DFT results

With RPBE//PBE0-D3(BJ), we obtain for the gas-phase reaction SiBr(CH3)3 → Si(CH3)3 + Br (remark: not checked against measurements) an enthalpy change for the reaction at 298 K of 375.6 kJ/mol.
With r2SCAN, we obtain for wurtzite-structure Al₀.₇₅Sc₀.₂₅N with 8.33% of its cation sites occupied by Y (cell and ions relaxed to zero stress, single Al₃₂Sc₁₂Y₄N₄₈ SQS cell) a piezoelectrically stiffened longitudinal sound velocity along the c axis of 8.71 km/s.
With r²SCAN with HSE06 band edges, we obtain for H_N in aluminum nitride (remark: a charge may not be stable) a q_min (lowest stable charge state) of -2 e.
With a collision-limit estimate on CCSD(T)//PBE0-D3(BJ), we obtain for the gas-phase reaction GeH3 → GeH2 + H (remark: not checked against measurements) a log10 k∞ (s⁻¹), upper bound, 200 °C of -10.3, a log10 k∞ (s⁻¹), upper bound, 300 °C of -5.7 and a log10 k∞ (s⁻¹), upper bound, 400 °C of -2.4.
With ωB97M-V//PBE0-D3(BJ) in PySCF, we obtain for the gas-phase reaction Al(MeCp)(CH3)2 → Al(MeCp)(CH3) + CH3 (remark: not checked against measurements) an enthalpy change for the reaction at 298 K of 334.1 kJ/mol.
Calculations on a C atom (in C5HF6O2, which has no bond to the surface; bonded to O and 2 C; one of 2 alike) of reacted hexafluoroacetylacetone (enol) (split into C5HF6O2 (with no bond to the surface) and H (on N)) on amorphous Si₃N₄ surface with 4.3 NH₂ and 4.3 NH groups per nm² (adsorbed at a surface density of 0.86 × 10¹⁴ per cm²) with HSE06 ΔSCF on r²SCAN+rVV10 geometries (remark: not checked against measurements; one small patch, and a learned potential made the glass; the surface is metastable, as it has a lower form; other products may be lower; less sure, as electrons probably drifted into a level that the hole pulls down) yield a C 1s core-level shift vs. gas-phase hexafluoroacetylacetone (reference C bonded to O and 2 C, 1.23, 1.43 and 1.54 Å from its non-H neighbours) of -3.33 eV.
With r²SCAN+rVV10, we obtain for an inhibitor layer of butanethiol (bound by BuSH + OH* → C4H9S* + H2O) on disordered RuO2 layer on Ru(0001), with 3.8 OH per nm² (a model of ruthenium's native oxide) (1.57 nm² cell, 0.6 molecules per nm²) (remark: one patch of a glass that a learned potential made; sensitive to the site) a fractional surface coverage by the molecules' van der Waals spheres of 0.20, a widest opening diameter of 9.2 Å and an average adsorbate height above the surface (to the top atom of each molecule) of 3.3 Å.
With scalar-relativistic r²SCAN, we obtain for the K + Sc system (two neutral atoms in free space) (for the lowest-energy unrestricted determinant found) a ⟨S**2⟩ at r = 0.2 Å of 2.03, a ⟨S**2⟩ at r = 0.25 Å of 2.00, a ⟨S**2⟩ at r = 0.3 Å of 0.00, a ⟨S**2⟩ at r = 0.35 Å of 0.00, a ⟨S**2⟩ at r = 0.4 Å of 2.00 and a ⟨S**2⟩ at r = 0.45 Å of 2.00.
With scalar-relativistic r²SCAN, we obtain for the Si + Y system (two neutral atoms in free space) (lowest state found, a positive value means Y is the positive end of the dipole) a dipole moment at R = 0.2 Å of 0.24 D, a dipole moment at R = 0.25 Å of 0.27 D, a dipole moment at R = 0.3 Å of 0.29 D, a dipole moment at R = 0.35 Å of 0.82 D, a dipole moment at R = 0.4 Å of 1.49 D and a dipole moment at R = 0.45 Å of 1.87 D.
Calculations on the gas-phase reaction RhCl3 → RhCl2 + Cl with r²SCAN-D4//PBE0-D3(BJ) (remark: not checked against measurements; a ground state's spin is unsure) yield an enthalpy change for the reaction at 298 K of 231.7 kJ/mol.
Calculations on a 4-atom Ir cluster on α-cristobalite SiO2(101) with 4.9 F per nm² with r²SCAN+rVV10 (remark: this method missed its lab check; reactions weren't searched for, so a lower one may exist) yield an energy of a surface-bond-breaking form relative to the ground-state intact form of -0.78 eV.
Calculations on intact adsorbed HfCl4 on fluorinated monoclinic HfO2(001), with 7.6 bridging F per nm² (coverage 0.95 per nm²) with r²SCAN on r²SCAN+rVV10 geometries (remark: one of several forms of this termination; the surface is metastable, as it has a lower form) yield a vacuum-level shift upon adsorption (vs. the adsorbate-free surface) of 0.62 eV.
With optB88-vdW on rev-vdW-DF2 geometries, we obtain for an ordered monolayer of the phosphonic acid C11H23O3P (R-PO(OH)2 → RPO3H* + H*, R = undec-10-enyl, H* on a surface anion) on adsorbate-free α-Al₂O₃(0001) (packing density 2.56 molecules/nm², 1 per supercell) (remark: not checked against measurements; protons moved, so the layer isn't quite the equation's product; includes a rearrangement of the surface) a per-molecule reaction energy ΔEr (from the uncoated surface and gaseous reactant, ΔEr < 0 favorable) of -5.49 eV.
Calculations on substitutional Cu on the N site (Cu_N) in freestanding monolayer h-BN with rev-vdW-DF2 yield a stable defect charge q (EF = midgap) of 0.00 e.
Calculations on gaseous MoFCl (name: chlorofluoromolybdenum) with ωB97M-V//ωB97X-D3(BJ) yield a Mo(4d) character of the hole left by vertical ionisation of 48 %, a Mo(5s) character of the hole left by vertical ionisation of 36 %, a Cl(3p) character of the hole left by vertical ionisation of 6 %, a F(2p) character of the hole left by vertical ionisation of 5 %, an ionized-orbital character not attributable to occupied free-atom shells (vertical ionization) of 6 % and a r_rms (ionized orbital, vertical ionization) of 1.6 Å.
With LAK on r²SCAN geometries, we obtain for an O atom (bonded to 1 In and 2 Ga at 1.82 to 2.05 Å) in amorphous In-Ga-Zn oxide (In:Ga:Zn = 2:2:1) (defect-free, quenched sample 3) (remark: such values missed their lab check; a learned potential made the glass) a ¹⁷O quadrupolar coupling constant C_Q of 4.74 MHz.